Calculations on Mn2S3 in R-3c (-1.5% biaxial strain in the (0001) plane) with optB86b-vdW yield a net magnetic moment of 0.0 μB/atom. Calculations on Ga2AlZnBa in Imm2 with GGA-PBEsol yield an elastic Debye temperature of 301.4 K. Calculations on Cu2Au3 in P-3m1 (uniaxial strain ∥ [11-20]: +3.6%) with PBEsol+D3(BJ) yield a volume of 15 Å³/atom. With GGA-PBEsol, we obtain for Sn2Si4C3Ge3 in Pmm2 (biaxially strained by +2% in the (010) plane) a density of states within about 0.4 eV of the Fermi level of 0.059 states/eV per atom, an energy relative to the unstrained cell of 7.726 meV/atom and a mean in-plane stress, positive in tension of 3.572 GPa. With HSE06+D3(BJ), we obtain for Bi4SrO6Br2 in I4/mmm (remark: doubtful) a computed smallest direct gap of 1.021 eV. With WC, we obtain for ZnBeSi2P4 in Aem2 (remark: doubtful: it includes the strain energy of another functional's geometry) an energy relative to the I-4 order of 38.94 meV/atom. Calculations on CrMo2Zr2C5 in R3m (uniaxial strain ∥ [0001]: +2%) with SevenNet-l3i5 (machine-learned potential) yield a volume of 11 Å³/atom. With AM05, we obtain for Cu2BiYTe4 in P2/m a computed band gap of 1.0 eV.